* stack of α-In2Se3-type Ga2Se3 (fourfold side up), α-In2Se3-type Ga2Se3 (fourfold side down) and α-In2Se3-type Ga2Se3 (fourfold side down) (bottom to top) in AcBbA BaAcB AbBcA stacking, stacking listed bottom to top, anions in uppercase: rev-vdW-DF2 (remark: not checked against measurements; rough, as the gap is nearly or fully closed) interlayer binding energy Eb per interface 16.27 meV/Å^2, electrostatic potential of the top vacuum region relative to the bottom one -674.3 mV, P_2D (out of plane, positive upward) -5.970 pC/m
* α-In2Se3 bilayer whose upper layer (4-fold side down) shifts laterally from BcCaB to CaAbC over an AcBbA lower layer (4-fold side up), biaxial strain of -2%, stacking sequence read from the bottom up, capital letters denote anions: rev-vdW-DF2 (remark: not checked against measurements; a layer's own planes slip at some shifts, so it may keep its form only by symmetry; sensitive to the choice of valence shells) binding energy per area between adjacent layers 15.88 meV/Å^2, theoretical shear strength for interlayer slip 284 MPa
* 4-layer stack of BN in Ab Bc Ab Ba stacking, stacking listed bottom to top, anions in uppercase: r2SCAN+rVV10 (remark: not checked against measurements) interlayer binding energy Eb per interface 21.19 meV/Å^2, electrostatic potential of the top vacuum region relative to the bottom one -4.3 mV, P_2D (out of plane, positive upward) -0.038 pC/m
* 5-layer stack of WS2 in AbA CaC BcB AbA BaB stacking, stacking listed bottom to top, anions in uppercase: r2SCAN+rVV10 (remark: not checked against measurements) interlayer binding energy Eb per interface 22.42 meV/Å^2, electrostatic potential of the top vacuum region relative to the bottom one 164.9 mV, P_2D (out of plane, positive upward) 1.460 pC/m
* a parallel bilayer of MoS2 sliding from AbA BcB to AbA CaC stacking, at +4% biaxial strain, sites lettered from the bottom, anions in capitals: optB86b-vdW (remark: not checked against measurements; sensitive to the choice of valence shells) binding energy per area between adjacent layers 24.60 meV/Å^2, activation energy for interlayer sliding 18.04 meV per unit cell, sliding barrier per area ΔE/A 1.927 meV/Å^2, theoretical shear strength for interlayer slip 514 MPa